Simulation summary

Ba8Ga4HfTiTe2O24 (R-3m) by NEVPT2 => Cr³⁺ ⁴T2 band energy 1.82 eV, ⁴A2→⁴T1(F) transition energy of Cr³⁺ 2.77 eV
ScAlF6 (Fm-3m), ion: Cr3+, site: Sc by NEVPT2 => Cr³⁺ ⁴T2 band energy 1.72 eV, ⁴A2→⁴T1(F) transition energy of Cr³⁺ 2.68 eV